DFT results

Compound	Space group	System	expt.	Theory	Computed band gap [eV]
MoAs2	C2/m	+2% biaxial strain in the (010) plane	unstrained MoAs2 (C2/m): band gap = 0 eV (a metal, no gap)	DFT-HSE06	0.0